Computed values

crystal  space group  functional  remark  mean energy to give off all its H2 by the RPA [eV per molecule]
Ba₂Mg₃H₁₀  C2/m, monoclinic  the RPA on a reaction (on r²SCAN's orbitals, with some energies from r²SCAN)  with the correction of another form of a product  1.31
CsMgH₃  R3̄m, rhombohedral  the RPA on a reaction (on r²SCAN's orbitals)  -  1.17